DFT results

PBE+D3(BJ) predicts that tungsten molybdenum rhenium sulfide (WMo2ReS8) (#156) ((0001) biaxial strain, ε = +1.5%) has a lattice constant a of 3.195 Å, a lattice constant c of 23.86 Å, a density of 6.444 g/cm³, a mean distance to the nearest neighbour of 2.406 Å, a shortest distance from Mo to its first shell of neighbours of 2.410 Å and a longest distance from Mo to its first shell of neighbours of 2.411 Å. PET-OMat-S (machine-learned potential) gives trigonal Sn$_{3}$N$_{4}$ (tin(IV) nitride) (P31c, #159) an elastic constant C44 of 45.71 GPa. PET-OMat-S (machine-learned potential) gives cubic MoC (molybdenum monocarbide) (F$\bar{4}$3m, #216) a volume of 12.8 Å³/atom. DFT (LDA) predicts that trigonal Ga$_{2}$ScN$_{3}$ (P3m1, #156) has a theoretical band gap of 2.22 eV.